DFT results

Formula, Space group, Case, Method, WF [eV], observed
C54 TiSi2, Fddd, "(110) surface, 8.2 Å film", r2SCAN+D3(BJ), 3.98, TiSi2 (Fddd): work function = 4 eV (approximate mid-value of reported values)
Nb8In, I4/mmm, "(110) facet, 6.9-Å-thick slab", GGA-PBEsol, 4.66, -
pilsenite (Bi4Te3), R-3m, "(11-20) surface, 4.5 Å film", r²SCAN, 3.93, -
orthorhombic lanthanum titanium trioxide, Pnma, "(100) facet, 5.6-Å-thick slab", r²SCAN, 2.57, -